First-principles data

CrS4Se2Ta2 [R3m] | r2SCAN+rVV10 | magnetisation 0.001 T | spin polarisation at Fermi level 0.0 %